Simulation summary

trigonal sodium indium antimonide NaInSb(0001) slab (P-3m1); the study of adsorption in HSE06+D4 (starting from r2SCAN's structures); energy of adsorption of CO from the D4-corrected HSE06 hybrid functional -0.01 eV